Computed values

crystal, case, theory, result
"hydroxylated α-Al2O3(0001), with 15.3 bridging OH per nm²", "surface O atom (bonded to H and 2 Al, and to Ga of the adsorbate; donating 2 H bonds to O; level with the adsorbate-free surface's top heavy atom) beside intact adsorbed GaMe, coverage 0.73 per nm²", r2SCAN+rVV10, O-H bond distance 0.98 Å; length of the shortest oxygen–aluminum bond 1.85 Å; maximum O–Al bond length 2.02 Å; substrate–adsorbate bond distance d(O–Ga) 2.21 Å; minimum d(H···A) for hydrogen bonds donated to O 2.05 Å
"(0001) face of low quartz (α-SiO2), terminated by geminal silanols at 9.7 per nm²", "surface O atom (bonded to H and Si, and to Zr of the adsorbate; donating an H bond to O; 0.1 Å above the adsorbate-free surface's top heavy atom; one of 2 alike) beside intact adsorbed ZrCl4, surface coverage 0.70 nm⁻²", r2SCAN+rVV10, O-H bond distance 0.99 Å; O-Si bond distance 1.67 Å; substrate–adsorbate bond distance d(O–Zr) 2.33 Å; donated H-bond length (H···O) 1.95 Å